{"compound": "cobalt monosilicide", "space_group": "P2_13", "system": "one C atom captured by the Co monovacancy, C coordination: 2 Co + 4 Si", "method": "DFT-r2SCAN", "C vibrational energy ħω (lowest of three modes, frozen host lattice) [meV]": 48, "intermediate ħω of the three localized C modes in a rigid host lattice [meV]": 69, "energy of the highest of the three local vibrational modes of C in a frozen host lattice [meV]": 75}